DFT results

TaPd5Al [P4/mmm], neutral Pd vacancy (12-fold site), 28-atom cell / PBEsol / mean density of states in a window of roughly ±0.4 eV centred on EF: 0.404 states/eV per atom